Simulation summary

Sc$_5$PdGe$_4$ [No. 123] / r2SCAN / bulk modulus K: 91 GPa
ZrPd [No. 129] / PET-MAD-S 1.6 (machine-learned potential) / bulk modulus K: 96 GPa